rev-vdW-DF2 run on Mo(NH2)F2 on Mo/N-terminated β-Mo2N(001) finished: shortest bond between an Mo atom of the adsorbate and an Mo atom of the surface = 2.62 angstrom, nearest-neighbour F_ads–Mo_surf distance = 2.07 angstrom, nearest-neighbour N_ads–Mo_surf distance = 2.11 angstrom, maximum Mo-F bond length within the adsorbate = 2.05 angstrom, intra-adsorbate Mo–N bond length = 2.08 angstrom, intra-adsorbate N–H bond length = 1.03 angstrom